{"formula": "splitting of CH2NH2* into co-products CH2* and NH2* on the (111) face of rhodium", "xc": "r²SCAN+rVV10//rev-vdW-DF2", "remark": "not checked against measurements; the slab's lower magnetic state isn't used", "ΔE of reaction with adsorbates at infinite separation [eV]": -0.06}
{"formula": "Ga-Zn-O in the amorphous phase (Ga:Zn at. ratio 1:2)", "case": "H atom (neighbours Zn at 1.74 Å (which has 4 O), Zn at 1.83 Å (4 O), Zn at 1.87 Å (4 O); nearest O at 2.28 and 2.35 Å) at interstitial H (charge 0; as H on metal; nearest metals Zn at 1.7 Å, Zn at 1.8 Å, Zn at 1.9 Å, Zn at 2.8 Å and Zn at 3.5 Å)", "xc": "LAK on r²SCAN geometries", "remark": "a learned potential made the glass; the structure isn't a minimum in HSE06; this form is never the stable one in HSE06", "¹H isotropic hyperfine parameter a [MHz]": 574, "¹H hyperfine coupling tensor principal component (smallest in magnitude) [MHz]": 572, "¹H A-tensor principal value (middle by absolute value) [MHz]": 574, "largest-magnitude principal value of the ¹H hyperfine tensor [MHz]": 576}
{"formula": "AlHCl2* → AlCl2* + H* on Al/Sc-terminated Al3Sc(111)", "xc": "harmonic transition-state theory on RPBE//rev-vdW-DF2", "lg(k_fwd/s⁻¹) at 200 °C": 12.7, "lg(k_fwd/s⁻¹) at 300 °C": 12.8, "lg(k_fwd/s⁻¹) at 400 °C": 12.8, "common logarithm of the rate constant of the back reaction in s⁻¹ per site, at 300 °C and unit coverages": 9.5, "log10 of the reactive sticking probability at 300 °C": 0.0}
{"formula": "aniline adsorbed on GaN(0001), with NH2 on three in four of the top Ga atoms and NH3 on the rest", "case": "coverage 0.95 × 10¹⁴ cm⁻², molecular state", "xc": "r²SCAN+rVV10", "remark": "the slab has an unscreened polarization field", "minimum non-bonding separation of adsorbate H from surface N [Å]": 2.59}